First-principles data

Compound & Space group & Case & Functional & Remark & Result \\
\hline
tetragonal Ag12Bi3Sn & P4/mmm & - & PET-OMat-S (machine-learned potential) & - & formation energy 0.04 eV per atom \\
Ir3PdNi4 & Pmm2 & on the lattice of Co3PdNi4 & PBEsol & - & mean distance to the closest neighbouring atom 2.397 Å; mean bond length between the Ir site and its 12 nearest neighbours 2.520 Å \\
tetragonal Ti8AgPdZn2 & I4/mmm & - & r2SCAN & - & average volume per atom 16.3 Å^3/atom \\
monoclinic Co4Pd3Mn2 & C2/m & - & PET-OMat-S (machine-learned potential) & - & G_H 45.98 GPa; Young's modulus E in the Hill approximation 123.6 GPa; VRH Poisson's ratio 0.344; polycrystalline longitudinal sound velocity 4.565 km/s; aggregate shear-wave velocity V_S 2.223 km/s; θ_D from the mean sound velocity 314.8 K \\
tetragonal Sc4RuCo & P4/mmm & - & r2SCAN & doubtful: it includes the strain energy of another functional's geometry & formation energy -0.38 eV per atom \\
tetragonal Fe2CoNi & P4/mmm & with the lattice vectors of Fe2NiPt & r2SCAN+SOC & - & DOS within ~0.2 eV of E_F 0.935 states/eV per atom; largest atomic spin magnetic moment 2.963 μB; largest orbital moment magnitude on any atom 0.088 μB \\
orthorhombic RuCo2CuRh2Al6 & Pmm2 & - & PBEsol & - & average volume per atom 12.5 Å^3/atom \\
hexagonal ordered YTe0.5S0.5 & P6_3/mmc & - & LDA & - & calculated E_g 0.00 eV \\
Fe7Ga & I4/mmm & - & PBEsol+DMFT & - & largest screened d-shell local moment in the paramagnetic phase 2.328 μB; largest instantaneous d-electron local moment 2.618 μB \\
GeC & P3m1 & - & PBEsol & - & average volume per atom 12.4 Å^3/atom \\
Na2SrBe2F8 & R-3m & - & r2SCAN & - & formation energy -3.56 eV per atom \\
orthorhombic LaAuZn & Pnma & - & PBEsol & - & DOS within ~0.4 eV of E_F 0.683 states/eV per atom; G_H 25.76 GPa; Young's modulus E in the Hill approximation 69.82 GPa; maximum zone-centre phonon frequency ω_max of the modelled cell 176.3 cm^-1; VRH Poisson's ratio 0.355; polycrystalline longitudinal sound velocity 3.360 km/s \\
monoclinic PdTeO3 & P2_1/m & biaxially strained by +2% in the (001) plane & r2SCAN+rVV10 & - & calculated E_g 0.92 eV \\
monoclinic Ga2SSe2 & Cc & - & TPSSh & - & calculated direct band gap 2.439 eV \\
tetragonal Ti3Pd5 & P4/mmm & -1.2% uniaxial strain parallel to [100] & SOGGA & - & DOS within ~0.2 eV of E_F 0.668 states/eV per atom; E(ε) − E(0) 0.342 meV atom⁻¹; uniaxial stress (+ tensile, − compressive) -0.481 GPa \\
trigonal CsInMo2O8 & P-3m1 & uniaxial [11-20] strain of +2.4%, laterally clamped & r2SCAN & doubtful & electron effective mass 2.74 m0 \\
monoclinic Ru3Ni2Al5 & P2/m & biaxially strained by +0.75% in the (001) plane & LAK & - & DOS within ~0.2 eV of E_F 0.216 states/eV per atom \\
Cd3MgO4 & Cmmm & - & PBEsol & - & formation energy -1.46 eV per atom \\
hexagonal YZnGa & P6_3/mmc & - & PBEsol & - & calculated E_g 0.00 eV \\
orthorhombic VSnS3Se & Ima2 & biaxially strained by +2% in the (001) plane & r2SCAN & - & net magnetic moment μ 0.19 μ_B/atom \\
monoclinic Mn2Hf3Si4 & C2/m & - & r2SCAN & - & distance from manganese to the closest atom in its first coordination shell 2.243 Å; d_max from Mn to its first coordination shell 2.337 Å \\
Zn4STe3 & P3m1 & - & PET-OMat-S (machine-learned potential) & - & bulk modulus K 46 GPa \\
MoRu5 & Cmmm & -1% biaxial strain in the (001) plane & PBEsol & - & DOS within ~0.2 eV of E_F 1.070 states/eV per atom; E(ε) − E(0) 4.350 meV atom⁻¹; average in-plane stress (tensile positive) -4.720 GPa \\
triclinic Li2ZnBr2I2 & P1 & uniaxial [010] strain of +2%, laterally clamped & PBEsol+U & - & calculated direct band gap 3.411 eV \\
orthorhombic TaRh2 & Cmcm & - & PBEsol & - & DOS within ~0.2 eV of E_F 0.665 states/eV per atom; energy per atom referenced to the Pnma structure 29.27 meV atom⁻¹ \\
In2AlN3 & P-3m1 & - & PBEsol & - & density ρ 7.420 g cm⁻³; mean distance to the closest neighbouring atom 2.200 Å; length of lattice vector a 3.147 Å; unit-cell edge length c 7.793 Å; mean bond length between the N site and its 8 nearest neighbours 2.414 Å \\
trigonal Ir2Rh3Ag & P3m1 & -0.75% uniaxial strain parallel to [0001] & PET-MAD-S 1.6 (machine-learned potential) & - & average volume per atom 14.4 Å^3/atom \\
tetragonal MgFeSn & P4/nmm & ↑↑↓↓ spin order & r2SCAN & doubtful & relative energy ΔE (FM start = 0) 95.86 meV per Fe atom \\
triclinic C9H9ClN2O2 & P-1 & biaxially strained by +1.6% in the (001) plane & rVV10 & doubtful & electron effective mass 2.68 m0 \\
trigonal Mg3HfIr8 & P3m1 & - & MS-B86bl & doubtful: it includes the strain energy of another functional's geometry & formation energy -0.41 eV per atom \\
cubic Cs3SO4F & P-43m & - & r2SCAN & - & average volume per atom 23.2 Å^3/atom \\
rhombohedral Mn3Sn2Se2 & R-3m & spins antiparallel between neighbouring (0001) planes & MS0 & - & largest atomic spin magnetic moment 1.823 μB \\